Task: estimate the r2SCAN+rVV10 result for the band of the antisymmetric Si-H stretch of SiH3 bonded to Ge (2 modes per cell) at the reacting site after the step SiH3Cl(g) → SiH3* + Cl* (at the two atoms of one dimer (bare Ge and bare Ge)) on otherwise H-passivated Si(001)-(2×1) surface (A$_{cell}$ = 2.4 nm²) (remark: the product may have lower forms).
Answer: ω$_{harm}$ (lowest mode of the band) 2216 cm⁻¹, harmonic frequency ω of the band's highest-frequency mode 2230 cm⁻¹, harmonic infrared absorption frequency for surface-normal polarisation 2230 cm⁻¹ and harmonic wavenumber ν̃ probed by an in-plane electric field 2220 cm⁻¹

Q: What does r2SCAN+rVV10 give for the band of the umbrella of CH3 bonded to C (mixed with the wag of CH2 bonded to C and N; 4 modes per cell) at the reacting site before the step O-H* + O-Hf(NEtMe)3* → (O)2Hf(NEtMe)2* + HNEtMe (earlier: Hf(NEtMe)4 binds at O-H and loses NEtMe as HNEtMe) on a-SiO$_2$ (4.1 OH/nm²) (A$_{cell}$ = 1.5 nm²) (remark: such values missed their lab check in r2SCAN+rVV10; one small patch, and a learned potential made the glass)?
A: The ω$_{harm}$ (lowest mode of the band) is 1378 cm⁻¹, the harmonic frequency ω of the band's highest-frequency mode is 1398 cm⁻¹, the harmonic infrared absorption frequency for surface-normal polarisation is 1388 cm⁻¹ and the harmonic wavenumber ν̃ probed by an in-plane electric field is 1395 cm⁻¹.